Crystal, Symmetry, Case, Method, Remark, Result
CsNC, "Amm2, No. 38", "neutral N vacancy (V(N)), 36-atom supercell, elemental reference states", MACE-MPA-0 (machine-learned potential), -, formation energy 5.89 eV
Cd₂SSe(112̄0) surface, "P3m1, No. 156", 8.4 Å thick film, DFT (PBE), doubtful: it includes the strain energy of another functional's geometry, surface energy 0.25 J/m2
Cd₃Se₂Te, "P2₁, No. 4", "substitutional P on the Se site (P(Se)) (site 1 of 2), on 1 of 8 sublattice sites", DFT (PBEsol), -, lattice constant a 4.315 Å; lattice constant b 7.185 Å; lattice constant c 11.70 Å; mean distance from the doped site to its 4 nearest neighbours 2.485 Å; change in volume per atom -1.330 %
Al₃Hf₂, "Fdd2, No. 43", -, PET-OMAD-S (machine-learned potential), -, formation energy -0.42 eV/atom
Zn₂MgTe₃(112̄0) surface, "P3m1, No. 156", 6.5 Å thick film, HSE06@PBE, -, electron affinity 3.31 eV
hexagonal BiNa₃(0001) surface, "P6₃/mmc, No. 194", 19.3 Å thick film, WC, doubtful: it includes the strain energy of another functional's geometry, surface energy 0.26 J/m2
GeSiO₄(001) surface, "P2₁/c, No. 14", 7.1 Å thick film, PBEsol+D3, -, electron affinity 4.08 eV
W₂VGe₃Si₃, "Cm, No. 8", -, rVV10, -, density of states within about 0.4 eV of the Fermi level 0.294 states/eV per atom
ZnCuSSe(112̄0) surface, "P3m1, No. 156", 7.6 Å thick film, DFT (PBEsol), -, work function 5.71 eV
NiAg3In8, P422, -, DFT (PBE), -, volume 22.2 Å³/atom
TiHfS₄, "Cmmm, No. 65", -, hybrid DFT (HSE06), -, computed smallest direct gap 0.738 eV
Sc2GaN3, P-3m1, "Si substituting for Ga, 1 in 4", DFT (r2SCAN), -, computed widest gap near the Fermi level 0.939 eV; computed gap between filled and empty levels 0.000 eV
MgCaH₄, "P2₁/m, No. 11", -, DFT (PBE), -, hole mass (harmonic mean over directions) 1.052 m_e; shear modulus (Hill average) 26.72 GPa; Young's modulus (Hill average) 65.76 GPa; Poisson's ratio (Hill average) 0.230; longitudinal speed of sound in a polycrystal 6.570 km/s
NbTaLi₂O₆, "R3̄, No. 148", -, DFT (PBE), -, bulk modulus 143 GPa
RuCuAl4, I422, "(100) surface, 8.9 Å film", DFT (PBEsol), -, work function 4.34 eV
GeSi₃C₃Sn, "P3m1, No. 156", "neutral C vacancy (V(C)) (site 2 of 3), 32-atom supercell, elemental reference states", PET-OMAD-S (machine-learned potential), -, formation energy -0.59 eV